Within DFT (r2SCAN), a (312) slab of Cu-Zn-Ga compound Cu$_{4}$Zn$_{3}$Ga (P4/mmm) is found to have a γ$_{surf}$ of 1.31 J m⁻².
A (310) slab of magnesium mercury selenide Mg$_{2}$HgSe$_{3}$ (Cmc2$_{1}$) was studied in DFT (r2SCAN), where its γ$_{surf}$ equals 0.37 J m⁻².
Within DFT (r2SCAN), the (101) surface of BaSb8 (P-1) is found to have a γ$_{surf}$ of 0.28 J m⁻².
Within r2SCAN+U, a (40$\bar{1}$) slab of thallium barium iron oxide TlBa$_{2}$FeO$_{5}$ (C2/c) is found to have a γ$_{surf}$ of 0.86 J m⁻².
the (20$\bar{1}$) Cu2 In2 S1 Te3 surface (C2) was studied in r2SCAN+rVV10, where its γ$_{surf}$ equals 0.53 J m⁻².
A (110) slab of Nb-Os compound Nb$_{8}$Os (I4/mmm) was studied in DFT (r2SCAN), where its γ$_{surf}$ equals 2.42 J m⁻².
Within r2SCAN+rVV10, a (013) slab of cesium silver niobium telluride Cs$_{2}$AgNbTe$_{4}$ (Fddd) is found to have a γ$_{surf}$ of 0.24 J m⁻².
Within DFT (r2SCAN), a (10$\bar{1}$0) slab of Sc-Co-In compound Sc$_{3}$Co$_{2}$In$_{4}$ (P$\bar{6}$) is found to have a γ$_{surf}$ of 1.21 J m⁻².
A (010) slab of zinc molybdenum oxide Zn$_{3}$Mo$_{2}$O$_{9}$ (P2$_{1}$/m) was studied in DFT (r2SCAN), where its γ$_{surf}$ equals 0.50 J m⁻².
the (110) Ga2 S2 Te1 surface (I4$_{1}$md) was studied in DFT (r2SCAN), where its γ$_{surf}$ equals 0.51 J m⁻².
the (210) spinel zinc indate surface was studied in DFT (r2SCAN), where its γ$_{surf}$ equals 1.34 J m⁻².
Within DFT (r2SCAN), a (10$\bar{1}$1) slab of titanium tin oxide Ti$_{2}$SnO$_{6}$ (P$\bar{3}$1m) is found to have a γ$_{surf}$ of 0.95 J m⁻².
The (021) surface of ZrGe2 (Cmcm) was studied in DFT (r2SCAN), where its γ$_{surf}$ equals 1.11 J m⁻².
Within r2SCAN+rVV10, the (100) surface of Ca2GeS4 (Pnma) is found to have a γ$_{surf}$ of 0.69 J m⁻².
Within DFT (r2SCAN), the (011) surface of Ti3TlN (Cmcm) is found to have a γ$_{surf}$ of 1.71 J m⁻².
Within DFT (r2SCAN), a (010) slab of Mn-Fe-Co compound Mn$_{6}$Fe$_{2}$Co (Amm2) is found to have a γ$_{surf}$ of 1.84 J m⁻².